DFT results

LDA predicts that CaCu$_2$Sb$_2$Sr$_3$ (P$\bar{4}$m2, no. 115) has an energy of formation of -0.55 eV/atom.
SCAN gives AlCu$_3$Ga$_2$Te$_6$ (P31m, no. 157) (remark: doubtful: it includes the strain energy of another functional's geometry) an energy of formation of -0.24 eV/atom.
r²SCAN+SOC gives Nb$_2$RuTa$_2$ (I4/mmm, no. 139) (remark: doubtful: it includes the strain energy of another functional's geometry) an energy of formation of -0.26 eV/atom.
PBEsol predicts that Cs$_7$F$_{15}$Fe$_4$ (P2$_1$/c, no. 14) has an energy of formation of -2.39 eV/atom.